- F5 Mn1 Rb2 (#123): r²SCAN+U vibrational free energy (50 K) 40 meV/atom, vibrational free energy (100 K) 35 meV/atom, vibrational free energy (200 K) 16 meV/atom, vibrational free energy (298 K) -13 meV/atom, vibrational free energy (600 K) -143 meV/atom, vibrational free energy (1000 K) -374 meV/atom
- As1 Se1 Si1 (#52): r²SCAN+rVV10 vibrational free energy (50 K) 40 meV/atom, vibrational free energy (100 K) 36 meV/atom, vibrational free energy (200 K) 19 meV/atom, vibrational free energy (298 K) -8 meV/atom, vibrational free energy (600 K) -133 meV/atom, vibrational free energy (1000 K) -356 meV/atom
- In1 Pt2 Sb1 Zr2 (#122): DFT-r2SCAN vibrational free energy (50 K) 27 meV/atom, vibrational free energy (100 K) 23 meV/atom, vibrational free energy (200 K) 2 meV/atom, vibrational free energy (298 K) -30 meV/atom, vibrational free energy (600 K) -171 meV/atom, vibrational free energy (1000 K) -418 meV/atom
- Ba2CeSbO6 (C2/m): r²SCAN+U vibrational free energy (50 K) 51 meV/atom, vibrational free energy (100 K) 48 meV/atom, vibrational free energy (200 K) 34 meV/atom, vibrational free energy (298 K) 10 meV/atom, vibrational free energy (600 K) -100 meV/atom, vibrational free energy (1000 K) -303 meV/atom